First-principles data

Calculations on the dissociation of adsorbed MoOCl4 into adsorbed MoCl4 and O on H-precovered Mo(110) (5.3 H atoms per nm²) (cell cross-section 1.12 nm^2) with rev-vdW-DF2 (remark: this method missed its lab check on clean surfaces' barriers; the saddle has no imaginary mode on a rigid slab; the top lies below the separated reactants or products) yield an energy of the transition state relative to the gas-phase reactant of -5.85 eV and an energy of the transition state less that on the clean surface, both relative to the gas of 0.07 eV.
With RPBE//rev-vdW-DF2, we obtain for the reaction Ru(EtCp)(dmpd)* → Ru(cyclo[C(CHCH3)CHCHCHCH])(dmpd)* + H* on Ru(0001) precovered with 7.5 O per nm² (1.59 nm² cell, dmpd: 2,4-dimethylpentadienyl) (remark: the barrier may be too high, as the path starts above the reactants' lowest state; any barrier to entering the layer is left out) an energy of the transition state relative to the gas-phase reactant of 1.55 eV.